Calculated properties

Q: What does r2SCAN+rVV10 give for CuC10N2H8Cl4 (space group P-1, no. 2)?
A: The stiffness coefficient c11 is 22.8 GPa, the stiffness coefficient c12 is 7.7 GPa, the stiffness coefficient c13 is 6.7 GPa, the stiffness coefficient c22 is 21.5 GPa, the stiffness coefficient c23 is 15.2 GPa and the stiffness coefficient c33 is 20.6 GPa.